Calculated properties

galena (lead(II) sulfide); AFQMC; atomization energy per atom: 3.761 eV atom⁻¹; vs measured: cohesive energy = 574.2 kJ/mol, or 2.976 eV per atom (298.15 K, atomisation enthalpy at 298 K)
antifluorite dipotassium oxide; AFQMC; atomization energy per atom: 2.662 eV atom⁻¹; vs measured: cohesive energy = 2.72 eV per atom (heats of formation)
BSeS (P-1, #2); AFQMC; atomization energy per atom: 4.160 eV atom⁻¹
BaSrBiCl (Cm); AFQMC; atomization energy per atom: 3.594 eV atom⁻¹
InSbS2 (Cm, #8); AFQMC; atomization energy per atom: 3.148 eV atom⁻¹
strontium lead oxide SrPbO2 (P4/mmm, #123); AFQMC; atomization energy per atom: 4.686 eV atom⁻¹
Sn2SiGeN4 (Cm, #8); AFQMC; atomization energy per atom: 4.650 eV atom⁻¹
Ca2SCl2 (R-3m); AFQMC; atomization energy per atom: 4.494 eV atom⁻¹
gamma-silicon nitride; AFQMC; atomization energy per atom: 5.963 eV atom⁻¹; vs measured: Si3N4 (α, P31c): cohesive energy = 3993.2 kJ/mol
3R-silver aluminate; AFQMC; atomization energy per atom: 5.178 eV atom⁻¹
potassium indium arsenide KInAs (P-1, #2); AFQMC; atomization energy per atom: 2.650 eV atom⁻¹
CaF2 (calcium fluoride) (P42/mnm, #136); AFQMC; atomization energy per atom: 5.334 eV atom⁻¹; vs measured: CaF2 (Fm-3m): cohesive energy = 1548 kJ/mol
magnesium beryllium carbide MgBeC (F-43m, #216); AFQMC; atomization energy per atom: 4.056 eV atom⁻¹
Mg2C3 (magnesium sesquicarbide) (Pnnm, #58); AFQMC; atomization energy per atom: 5.061 eV atom⁻¹
CuAgZnSiS4 (I-4, #82); AFQMC; atomization energy per atom: 3.771 eV atom⁻¹
NaHSe (Ama2); AFQMC; atomization energy per atom: 2.723 eV atom⁻¹
Si4AsN3O2 (P1); AFQMC; atomization energy per atom: 5.582 eV atom⁻¹